Computed values

- In$_{4}$Pd$_{6}$SnPb (C2/m), +0.5% biaxial strain in the (100) plane: HSE06 density of states within about 0.4 eV of the Fermi level 0.246 states/eV per atom
- Ag$_{2}$HgSnS$_{2}$Se$_{2}$ (Cm): r2SCAN+D3(BJ) (remark: doubtful: it includes the strain energy of another functional's geometry) energy relative to the Fmm2 order -0.967 meV/atom
- MnTiVS$_{4}$ (Cm): PET-OMat-S (machine-learned potential) bulk modulus 39 GPa
- cubic magnesium germanide, on the lattice of Mg2Si: PET-OMat-S (machine-learned potential) lowest optical phonon at the zone centre (negative if imaginary) 213.6 cm⁻¹
- MgSnS$_{3}$ (C2/c): MACE-MPA-0 (machine-learned potential) lowest optical phonon at the zone centre (negative if imaginary) 51.82 cm⁻¹
- Ta5TiSi8 (Amm2): PET-OMAD-S (machine-learned potential) volume 14.9 Å³/atom
- Pt$_{8}$Al (I4/mmm), -1% uniaxial strain along [001]: r²SCAN lattice constant a 8.358 Å, lattice constant c 3.875 Å, density 19.48 g/cm³, mean distance to the nearest neighbour 2.728 Å, shortest distance from Pt to its first shell of neighbours 2.710 Å, longest distance from Pt to its first shell of neighbours 2.855 Å
- CO2-III (Cmce), at 2 GPa: LDA hole mass (harmonic mean over directions) 2.089 m_e
- WPt7 (Fm-3m): HSE12s (remark: without LO-TO splitting) highest zone-center phonon frequency 201 cm-1
- MnFe$_{4}$Pt$_{4}$Ni (P4mm): WC net magnetic moment 1.68 μB/atom
- CaAl$_{2}$ZrO$_{6}$ (R32): SevenNet-l3i5+D3(BJ) (machine-learned potential) formation energy -3.14 eV/atom
- Lu$_{6}$CN$_{2}$ (C2/m): PBEsol lowest optical phonon at the zone centre (negative if imaginary) 87.29 cm⁻¹
- delafossite CuGaO2 (R-3m): PBEsol+D3 mean electron effective mass 0.44 m_e
- Nb$_{2}$V$_{3}$Mo (R$\bar{3}$m), -3% biaxial strain in the (0001) plane: r²SCAN lattice constant a 4.970 Å, lattice constant c 12.75 Å, density 7.937 g/cm³, mean distance to the nearest neighbour 2.643 Å, shortest distance from Nb to its first shell of neighbours 2.919 Å, longest distance from Nb to its first shell of neighbours 3.181 Å
- BaSrSn$_{2}$H$_{12}$ (R$\bar{3}$m): HSE06 calculated band gap 1.97 eV
- MgScRhPt (F$\bar{4}$3m): r²SCAN lattice constant a 6.350 Å, density 9.526 g/cm³, mean distance to the nearest neighbour 2.750 Å